First-principles data

pristine tungsten (110) substrate, intact adsorbed Ru(EtCp)2, coverage 0.88 per nm² | r2SCAN on r2SCAN+rVV10 geometries (remark: partly dissociated, with a bond stretched by over 18%) | post-adsorption work function φ 3.26 eV
Ir(111)-(2×2) with 0.25 ML of O in fcc sites, reacted TaCl5 (split into Cl4Ta (on Ir and O) and Cl (on Ir)), coverage 0.98 per nm² | r2SCAN on r2SCAN+rVV10 geometries (remark: other products may be lower) | post-adsorption work function φ 6.20 eV
clean NiAl(110), reacted TiI4 (split into I3Ti (on Ni) and I (on Al and Ni)), coverage 1.08 per nm² | r2SCAN on r2SCAN+rVV10 geometries (remark: other products may be lower) | post-adsorption work function φ 4.49 eV
O-precovered Ru(0001) (0.25 ML, hcp sites, 2×2), intact adsorbed CH2, coverage 0.99 per nm² | r2SCAN on r2SCAN+rVV10 geometries | post-adsorption work function φ 5.03 eV